Simulation summary

| formula | symmetry | case | functional | result |
|---|---|---|---|---|
| AuCuNiSr | Pm | 1 + 1 superlattice | DFT (r2SCAN) | mean distance from Cu to its 6 nearest neighbours 2.520 Å; mean distance from Au to its 6 nearest neighbours 2.583 Å |
| Sn₂Cu₂Ca | C2/m | - | DFT (r2SCAN) | mean distance from Cu to its 6 nearest neighbours 2.591 Å |